compound, case, theory, remark, result
amorphous oxide with a metal composition of In:Ga:Zn = 5:1:6, "30 In atoms, defect-free, melt-quenched sample 5", HSE06 on r2SCAN geometries, "such values missed their lab check, which had only other elements; a learned potential made the glass", mean absolute ¹¹⁵In quadrupolar coupling constant C_Q over all sites 205 MHz; ¹¹⁵In QCC C_Q (mean magnitude over the 19 atoms with an oxygen coordination number of 5) 215 MHz; ¹¹⁵In QCC C_Q (mean magnitude over the 10 atoms with an oxygen coordination number of 6) 188 MHz
amorphous indium gallium oxide with an atomic In:Ga ratio of 1:1, "36 In atoms, defect-free, melt-quenched sample 5", HSE06 on r2SCAN geometries, "such values missed their lab check, which had only other elements; a learned potential made the glass", mean absolute ¹¹⁵In quadrupolar coupling constant C_Q over all sites 203 MHz; ¹¹⁵In QCC C_Q (mean magnitude over the 20 atoms with an oxygen coordination number of 5) 203 MHz; ¹¹⁵In QCC C_Q (mean magnitude over the 15 atoms with an oxygen coordination number of 6) 201 MHz
amorphous In-Zn oxide (In:Zn = 5:1), "60 In atoms, defect-free, quenched sample 3", r2SCAN meta-GGA, "such values missed their lab check, which had only other elements; a learned potential made the glass", mean absolute ¹¹⁵In quadrupolar coupling constant C_Q over all sites 210 MHz; ¹¹⁵In QCC C_Q (mean magnitude over the 28 atoms with an oxygen coordination number of 5) 213 MHz; ¹¹⁵In QCC C_Q (mean magnitude over the 30 atoms with an oxygen coordination number of 6) 203 MHz
amorphous oxide with a metal composition of In:Ga:Zn = 3:2:1, "36 In atoms, defect-free, melt-quenched sample 5", r2SCAN meta-GGA, "such values missed their lab check, which had only other elements; a learned potential made the glass", mean absolute ¹¹⁵In quadrupolar coupling constant C_Q over all sites 220 MHz; ¹¹⁵In QCC C_Q (mean magnitude over the 3 atoms with an oxygen coordination number of 4) 259 MHz; ¹¹⁵In QCC C_Q (mean magnitude over the 7 atoms with an oxygen coordination number of 5) 264 MHz; ¹¹⁵In QCC C_Q (mean magnitude over the 26 atoms with an oxygen coordination number of 6) 204 MHz